DFT results

| crystal | space group | case | functional | orientationally averaged effective hole mass (harmonic average) [mₑ] |
|---|---|---|---|---|
| monoclinic TaNbO$_5$ | P2$_1$/m, #11 | under an applied pressure of 16 GPa | PBEsol | 1.926 |
| tetragonal LaLuAl$_2$O$_6$ | P4/nbm, #125 | - | PBE+D3(BJ) | 1.099 |